B3LYP-D4/C-PCM with no outer waters run on aqueous [TiCl2(OH)(H2O)3], octahedral, doublet finished: shortest bond length from Ti to Cl = 2.432 Å, longest bond length from Ti to Cl = 2.445 Å, bond length from Ti to hydroxide = 1.842 Å, shortest bond length from Ti to water = 2.147 Å, longest bond length from Ti to water = 2.255 Å